DFT results

At the harmonic transition-state theory on r²SCAN+rVV10//rev-vdW-DF2 level, the splitting of adsorbed SiHI3 into adsorbed SiI3 and one hydrogen adatom on the silicon-terminated (10-11) plane of hexagonal MoSi2 (remark: the same calculation in rev-vdW-DF2 missed its lab check on barriers; the saddle is mainly another motion than the bond's breaking; further bonds break past the saddle) shows a log₁₀ of the forward rate constant kf (s⁻¹) at 200 °C of 11.4, a log₁₀ of the forward rate constant kf (s⁻¹) at 300 °C of 11.7, a log₁₀ of the forward rate constant kf (s⁻¹) at 400 °C of 11.9 and a base-10 logarithm of the reactive sticking coefficient at 300 °C of -0.3.